Computed values

We ran DFT-PBE on Ag2F5Li3 (Immm) and found that its volume is 12.1 Å³/atom. We ran DFT-PBEsol on the (101) surface of CuO (P42/mmc) (7.6 Å film) and found that its surface energy is 0.74 J/m2. We ran r²SCAN+D4 on S3Se (Im-3m) and found that its formation energy is 0.47 eV/atom. When a (110)-oriented zinc-blende CdO surface (slab thickness = 14.2 Å) is calculated with DFT (LDA), the ionization energy is 6.06 eV. When a (001)-oriented HfO2 surface (Pbca) (slab thickness = 10.2 Å) is calculated with HSE06@PBE, the ionization energy is 8.43 eV. We ran DFT-PBE on rock-salt SnP (Fm-3m) and found that its density of states within about 0.2 eV of the Fermi level is 0.330 states/eV per atom and its mean Fermi velocity is 13.53 10⁵ m/s. We ran DFT-HSE06 on a (11-20)-oriented CuPt-ordered In0.5Ga0.5As surface (R3m) (slab thickness = 8.3 Å) and found that its electron affinity is 3.60 eV. We ran DFT-PBE on a (001)-oriented CrB-type BV surface (Cmcm) (slab thickness = 4.5 Å) and found that its surface energy is 3.85 J/m2.